Compound & Functional & Remark & Log10 of the forward rate constant in s⁻¹ (200 °C) & Log10 of the forward rate constant in s⁻¹ (300 °C) & Log10 of the forward rate constant in s⁻¹ (400 °C) & Log10 of the backward rate constant in s⁻¹ (300 °C, per site at unit coverages) \\
\hline
CCHCHCCO(ads) → CCHCHC(ads) + CO(ads) on Pt(111) & harmonic transition-state theory on r2SCAN+rVV10//rev-vdW-DF2 & the same calculation in rev-vdW-DF2 missed its lab check on barriers & 6.9 & 8.0 & 8.8 & -0.6 \\